Simulation summary

r2SCAN gives Eu4MgTi3O12 (P-1) an electric field gradient (EFG) Vzz at magnesium nuclei of 0.28 ×10²¹ V/m², an EFG asymmetry parameter η at the Mg site of 0.77, a size of the Mg NMR quadrupolar coupling CQ of 1.37 MHz and a highest Mg NQR frequency of 0.375 MHz. r2SCAN gives Sc4CSb2N (P-3m1) an electric field gradient (EFG) Vzz at nitrogen nuclei of -0.17 ×10²¹ V/m², an EFG asymmetry parameter η at the N site of 0.00, a size of the N NMR quadrupolar coupling CQ of 0.082 MHz and a highest N NQR frequency of 0.062 MHz. r²SCAN+rVV10 predicts that sodium thallium barium chloride (NaTlBaCl₆) (P312, trigonal) has an electric field gradient (EFG) Vzz at barium nuclei of -0.87 ×10²¹ V/m², an EFG asymmetry parameter η at the Ba site of 0.00, a size of the Ba NMR quadrupolar coupling CQ of 4.97 MHz, a highest Ba NQR frequency of 2.48 MHz, an electric field gradient (EFG) Vzz at chlorine nuclei of 13.2 ×10²¹ V/m² and an EFG asymmetry parameter η at the Cl site of 0.25. r²SCAN+rVV10 predicts that C₁₉H₁₅N₃O (P1̄, triclinic) has an electric field gradient (EFG) Vzz at oxygen nuclei of 17.2 ×10²¹ V/m², an EFG asymmetry parameter η at the O site of 0.68, a size of the O NMR quadrupolar coupling CQ of 10.7 MHz and a highest O NQR frequency of 2.97 MHz. r2SCAN predicts that protactinium palladium silicide (PaPdSi) (P3m1, trigonal) has an electric field gradient (EFG) Vzz at palladium nuclei of 13.4 ×10²¹ V/m², an EFG asymmetry parameter η at the Pd site of 0.00, a size of the Pd NMR quadrupolar coupling CQ of 213 MHz, a highest Pd NQR frequency of 63.9 MHz, an electric field gradient (EFG) Vzz at silicon nuclei of 0.33 ×10²¹ V/m² and an EFG asymmetry parameter η at the Si site of 0.00. r²SCAN+rVV10 gives Y₄RhTe₂S (P2/m, monoclinic) an electric field gradient (EFG) Vzz at rhodium nuclei of -11.2 ×10²¹ V/m², an EFG asymmetry parameter η at the Rh site of 0.25, an electric field gradient (EFG) Vzz at sulfur nuclei of -0.95 ×10²¹ V/m², an EFG asymmetry parameter η at the S site of 0.41, a size of the S NMR quadrupolar coupling CQ of 1.59 MHz and a highest S NQR frequency of 0.817 MHz. r2SCAN predicts that Sc2MnPdC (P4/mmm) has an electric field gradient (EFG) Vzz at carbon nuclei of -0.59 ×10²¹ V/m² and an EFG asymmetry parameter η at the C site of 0.23. r2SCAN gives Zr4ON3 (Cmmm) an electric field gradient (EFG) Vzz at oxygen nuclei of 0.42 ×10²¹ V/m², an EFG asymmetry parameter η at the O site of 0.04, a size of the O NMR quadrupolar coupling CQ of 0.260 MHz and a highest O NQR frequency of 0.078 MHz. r2SCAN predicts that hafnium zirconium niobium germanide (HfZrNb₂Ge₂) (I4mm, tetragonal) has an electric field gradient (EFG) Vzz at hafnium nuclei of -15.6 ×10²¹ V/m², an EFG asymmetry parameter η at the Hf site of 0.00, a size of the Hf NMR quadrupolar coupling CQ of 1274 MHz, a highest Hf NQR frequency of 273 MHz, an electric field gradient (EFG) Vzz at zirconium nuclei of -5.72 ×10²¹ V/m² and an EFG asymmetry parameter η at the Zr site of 0.00. r2SCAN gives WCoRu₂ intermetallic (P4/mmm, tetragonal) an electric field gradient (EFG) Vzz at tungsten nuclei of -2.24 ×10²¹ V/m², an EFG asymmetry parameter η at the W site of 0.07, an electric field gradient (EFG) Vzz at cobalt nuclei of -2.40 ×10²¹ V/m², an EFG asymmetry parameter η at the Co site of 0.88, a size of the Co NMR quadrupolar coupling CQ of 24.3 MHz and a highest Co NQR frequency of 4.78 MHz. r2SCAN predicts that cesium rubidium fluoride (Cs₅RbF₆) (C2/m, monoclinic) has an electric field gradient (EFG) Vzz at rubidium nuclei of -0.26 ×10²¹ V/m², an EFG asymmetry parameter η at the Rb site of 0.53, a size of the Rb NMR quadrupolar coupling CQ of 0.849 MHz and a highest Rb NQR frequency of 0.444 MHz. r2SCAN predicts that CaLaY₄ intermetallic (C2/m, monoclinic) has an electric field gradient (EFG) Vzz at calcium nuclei of 0.16 ×10²¹ V/m², an EFG asymmetry parameter η at the Ca site of 0.93, a size of the Ca NMR quadrupolar coupling CQ of 0.159 MHz, a highest Ca NQR frequency of 0.031 MHz, an electric field gradient (EFG) Vzz at lanthanum nuclei of -1.78 ×10²¹ V/m² and an EFG asymmetry parameter η at the La site of 0.61. r2SCAN predicts that Y₁₂MgNi₆ intermetallic (Im3̄, cubic) has an electric field gradient (EFG) Vzz at yttrium nuclei of -3.21 ×10²¹ V/m², an EFG asymmetry parameter η at the Y site of 0.51, an electric field gradient (EFG) Vzz at magnesium nuclei of 0.00 ×10²¹ V/m², an electric field gradient (EFG) Vzz at nickel nuclei of 5.54 ×10²¹ V/m², an EFG asymmetry parameter η at the Ni site of 0.92 and a size of the Ni NMR quadrupolar coupling CQ of 21.7 MHz. r2SCAN predicts that Y2Ir5InB2 (P4/mbm) has an electric field gradient (EFG) Vzz at yttrium nuclei of 5.59 ×10²¹ V/m², an EFG asymmetry parameter η at the Y site of 0.47, an electric field gradient (EFG) Vzz at indium nuclei of 8.72 ×10²¹ V/m², an EFG asymmetry parameter η at the In site of 0.00, a size of the In NMR quadrupolar coupling CQ of 163 MHz and a highest In NQR frequency of 27.1 MHz. r2SCAN predicts that Y₂ScNi intermetallic (Pnma, orthorhombic) has an electric field gradient (EFG) Vzz at yttrium nuclei of -5.45 ×10²¹ V/m², an EFG asymmetry parameter η at the Y site of 0.21, an electric field gradient (EFG) Vzz at scandium nuclei of -2.64 ×10²¹ V/m², an EFG asymmetry parameter η at the Sc site of 0.19, a size of the Sc NMR quadrupolar coupling CQ of 14.0 MHz and a highest Sc NQR frequency of 3.00 MHz. r2SCAN predicts that LaPtSiN (P4/nmm, tetragonal) has an electric field gradient (EFG) Vzz at nitrogen nuclei of -1.05 ×10²¹ V/m², an EFG asymmetry parameter η at the N site of 0.00, a size of the N NMR quadrupolar coupling CQ of 0.521 MHz and a highest N NQR frequency of 0.391 MHz. r²SCAN+rVV10 predicts that C₁₈H₁₆ClN₃O₂ (P1̄, triclinic) has an electric field gradient (EFG) Vzz at chlorine nuclei of 33.8 ×10²¹ V/m², an EFG asymmetry parameter η at the Cl site of 0.14, a size of the Cl NMR quadrupolar coupling CQ of 66.8 MHz and a highest Cl NQR frequency of 33.5 MHz. r2SCAN gives hafnium titanium tantalum nitride (Hf₂Ti₃TaN₆) (C2/m, monoclinic) an electric field gradient (EFG) Vzz at hafnium nuclei of -1.15 ×10²¹ V/m², an EFG asymmetry parameter η at the Hf site of 0.23, a size of the Hf NMR quadrupolar coupling CQ of 93.9 MHz, a highest Hf NQR frequency of 20.0 MHz, an electric field gradient (EFG) Vzz at tantalum nuclei of 0.57 ×10²¹ V/m² and an EFG asymmetry parameter η at the Ta site of 0.80. r2SCAN gives Tl₂Sb₂OF₁₀ (P2/c, monoclinic) an electric field gradient (EFG) Vzz at thallium nuclei of -3.54 ×10²¹ V/m², an EFG asymmetry parameter η at the Tl site of 0.94, an electric field gradient (EFG) Vzz at antimony nuclei of -6.70 ×10²¹ V/m², an EFG asymmetry parameter η at the Sb site of 0.36, a size of the Sb NMR quadrupolar coupling CQ of 87.9 MHz and a highest Sb NQR frequency of 25.7 MHz. r²SCAN+rVV10 predicts that rubidium silver calcium chloride (RbAgCaCl₄) (P2₁/m, monoclinic) has an electric field gradient (EFG) Vzz at rubidium nuclei of -3.22 ×10²¹ V/m², an EFG asymmetry parameter η at the Rb site of 0.28, a size of the Rb NMR quadrupolar coupling CQ of 10.4 MHz, a highest Rb NQR frequency of 5.27 MHz, an electric field gradient (EFG) Vzz at silver nuclei of 4.47 ×10²¹ V/m² and an EFG asymmetry parameter η at the Ag site of 0.97. r²SCAN+rVV10 gives thallium bismuth plutonium sulfide (Tl₃BiPu₂S₆) (C2/m, monoclinic) an electric field gradient (EFG) Vzz at bismuth nuclei of -7.56 ×10²¹ V/m², an EFG asymmetry parameter η at the Bi site of 0.22, a size of the Bi NMR quadrupolar coupling CQ of 77.1 MHz and a highest Bi NQR frequency of 12.8 MHz. r2SCAN gives chalcopyrite AgInS2 (I-42d) an electric field gradient (EFG) Vzz at silver nuclei of 2.60 ×10²¹ V/m², an EFG asymmetry parameter η at the Ag site of 0.00, an electric field gradient (EFG) Vzz at indium nuclei of -0.58 ×10²¹ V/m², an EFG asymmetry parameter η at the In site of 0.00, a size of the In NMR quadrupolar coupling CQ of 10.8 MHz and a highest In NQR frequency of 1.79 MHz. r2SCAN gives bismuth gold oxide (BiAu₃O₆) (C2/m, monoclinic) an electric field gradient (EFG) Vzz at bismuth nuclei of -28.3 ×10²¹ V/m², an EFG asymmetry parameter η at the Bi site of 0.71, a size of the Bi NMR quadrupolar coupling CQ of 288 MHz and a highest Bi NQR frequency of 46.1 MHz. r²SCAN+rVV10 predicts that C₇H₇BN₂O (P2₁/c, monoclinic) has an electric field gradient (EFG) Vzz at boron nuclei of 2.76 ×10²¹ V/m², an EFG asymmetry parameter η at the B site of 0.35, a size of the B NMR quadrupolar coupling CQ of 2.71 MHz, a highest B NQR frequency of 1.38 MHz, an electric field gradient (EFG) Vzz at oxygen nuclei of 10.1 ×10²¹ V/m² and an EFG asymmetry parameter η at the O site of 0.37. r2SCAN predicts that hafnium tungsten selenide (Hf₉W₄Se) (P6₃/mmc, hexagonal) has an electric field gradient (EFG) Vzz at selenium nuclei of -6.51 ×10²¹ V/m² and an EFG asymmetry parameter η at the Se site of 0.00. r2SCAN predicts that lanthanum nickel platinum germanide (La₂NiPt₆Ge) (C2/m, monoclinic) has an electric field gradient (EFG) Vzz at lanthanum nuclei of -2.49 ×10²¹ V/m², an EFG asymmetry parameter η at the La site of 0.81, a size of the La NMR quadrupolar coupling CQ of 12.4 MHz, a highest La NQR frequency of 2.47 MHz, an electric field gradient (EFG) Vzz at nickel nuclei of -2.49 ×10²¹ V/m² and an EFG asymmetry parameter η at the Ni site of 0.59. r2SCAN gives calcium palladium oxide (Ca₄PdO₆) (R3̄c, rhombohedral) an electric field gradient (EFG) Vzz at oxygen nuclei of 11.9 ×10²¹ V/m², an EFG asymmetry parameter η at the O site of 0.15, a size of the O NMR quadrupolar coupling CQ of 7.39 MHz and a highest O NQR frequency of 2.21 MHz. r2SCAN gives Sc₃Mg₃Pd₂Pt intermetallic (P6̄2m, hexagonal) an electric field gradient (EFG) Vzz at scandium nuclei of 0.58 ×10²¹ V/m², an EFG asymmetry parameter η at the Sc site of 0.93, a size of the Sc NMR quadrupolar coupling CQ of 3.10 MHz, a highest Sc NQR frequency of 0.603 MHz, an electric field gradient (EFG) Vzz at magnesium nuclei of 0.73 ×10²¹ V/m² and an EFG asymmetry parameter η at the Mg site of 0.22. r²SCAN+rVV10 predicts that barium rhodium arsenide (Ba₆Rh₂As) (C2/m, monoclinic) has an electric field gradient (EFG) Vzz at rhodium nuclei of -7.32 ×10²¹ V/m², an EFG asymmetry parameter η at the Rh site of 0.56, an electric field gradient (EFG) Vzz at arsenic nuclei of -1.69 ×10²¹ V/m², an EFG asymmetry parameter η at the As site of 0.62, a size of the As NMR quadrupolar coupling CQ of 12.7 MHz and a highest As NQR frequency of 6.73 MHz. r²SCAN+U predicts that Y5V2O12 (C2/m) has an electric field gradient (EFG) Vzz at vanadium nuclei of -3.14 ×10²¹ V/m², an EFG asymmetry parameter η at the V site of 0.21, a size of the V NMR quadrupolar coupling CQ of 3.95 MHz and a highest V NQR frequency of 0.842 MHz. r2SCAN predicts that radium strontium ruthenium oxide (Ra₂SrRuO₆) (Fm3̄m, cubic) has an electric field gradient (EFG) Vzz at radium nuclei of -3.33 ×10²¹ V/m², an EFG asymmetry parameter η at the Ra site of 0.00, an electric field gradient (EFG) Vzz at strontium nuclei of -0.81 ×10²¹ V/m², an EFG asymmetry parameter η at the Sr site of 0.00, a size of the Sr NMR quadrupolar coupling CQ of 5.95 MHz and a highest Sr NQR frequency of 0.992 MHz. r2SCAN gives YSc₁₂Zr₅ intermetallic (C2/m, monoclinic) an electric field gradient (EFG) Vzz at yttrium nuclei of 1.51 ×10²¹ V/m² and an EFG asymmetry parameter η at the Y site of 0.00.